Simulation summary

Formula  Symmetry  Functional  Result
HgRb2Se  Fm-3m  r2SCAN+rVV10  avg. Bader charge (Rb) 0.76 e; avg. Bader charge (Hg) -0.16 e; avg. Bader charge (Se) -1.36 e
MgAl2Te4  P-42m  r2SCAN+rVV10  avg. Bader charge (Mg) 1.59 e; avg. Bader charge (Al) 1.98 e; avg. Bader charge (Te) -1.39 e
TcBr4  Pbca  r2SCAN+rVV10  avg. Bader charge (Tc) 1.37 e; avg. Bader charge (Br) -0.34 e
PtNi3Y2Ge4  P-4m2  r2SCAN  avg. Bader charge (Y) 1.75 e; avg. Bader charge (Ni) -0.46 e; avg. Bader charge (Pt) -1.16 e; avg. Bader charge (Ge) -0.24 e
TiRhMnTe4  P1  r2SCAN  avg. Bader charge (Mn) 0.94 e; avg. Bader charge (Rh) -0.11 e; avg. Bader charge (Ti) 1.43 e; avg. Bader charge (Te) -0.57 e
BiFr3F6  P21/c  r2SCAN  avg. Bader charge (Fr) 0.93 e; avg. Bader charge (Bi) 2.21 e; avg. Bader charge (F) -0.83 e
Ga3PdLa2  Fmmm  r2SCAN  avg. Bader charge (La) 1.51 e; avg. Bader charge (Pd) -1.09 e; avg. Bader charge (Ga) -0.64 e
Ca5Rh19P12  P-62m  r2SCAN  avg. Bader charge (Ca) 1.40 e; avg. Bader charge (Rh) -0.22 e; avg. Bader charge (P) -0.24 e
Mn3La2Ge5  Ibam  r2SCAN  avg. Bader charge (La) 1.46 e; avg. Bader charge (Mn) 0.41 e; avg. Bader charge (Ge) -0.83 e
Ga6CuBa  P4/mmm  r2SCAN  avg. Bader charge (Ba) 1.17 e; avg. Bader charge (Cu) -0.37 e; avg. Bader charge (Ga) -0.13 e
Pb4InAc2Li3  P-4m2  r2SCAN  avg. Bader charge (Li) 0.85 e; avg. Bader charge (Ac) 1.60 e; avg. Bader charge (In) -0.15 e; avg. Bader charge (Pb) -1.40 e
ScCoAg2F7  Imma  r2SCAN+U  avg. Bader charge (Ag) 0.81 e; avg. Bader charge (Co) 1.56 e; avg. Bader charge (Sc) 2.25 e; avg. Bader charge (F) -0.78 e
Tl3K2Cl5  C2/m  r2SCAN+rVV10  avg. Bader charge (K) 0.86 e; avg. Bader charge (Tl) 0.70 e; avg. Bader charge (Cl) -0.77 e
K4(H2P2O7)2·H2O  C2/c  r2SCAN  avg. Bader charge (K) 0.90 e; avg. Bader charge (H) 0.65 e; avg. Bader charge (P) 3.85 e; avg. Bader charge (O) -1.53 e
Th6AsSe2S3  C2/m  r2SCAN  avg. Bader charge (Th) 1.73 e; avg. Bader charge (As) -1.89 e; avg. Bader charge (Se) -1.57 e; avg. Bader charge (S) -1.78 e
Sc3Pd2Al  P4/mmm  r2SCAN  avg. Bader charge (Sc) 1.51 e; avg. Bader charge (Pd) -1.67 e; avg. Bader charge (Al) -1.20 e